Computed values

When the (001) surface plane of ZrTi₂V₂N₅ (space group I4/mmm, No. 139) (10.6-Å-thick slab) is calculated with r2SCAN, the work function φ is 2.96 eV. When the (101) surface plane of V₅Pt₄Ni (space group P4/mmm, No. 123) (10.5-Å-thick slab) is calculated with PBEsol, the work function φ is 4.54 eV.